At the rev-vdW-DF2 level, the band of the bend of OH bonded to Si (mixed with the motion of the slab's own bonds; Si-O stretch of OH bonded to Si; 2 modes per cell) at the reacting site before the step O-H* + Hf(NEtMe)4 → O-Hf(NEtMe)3* + HNEtMe on Q³ α-cristobalite SiO2(101) surface (4.9 SiOH nm⁻²) (1.6 nm² cell) (remark: such values missed their lab check in r2SCAN+rVV10) shows an intensity-weighted band centre (harmonic) of 976 cm-1.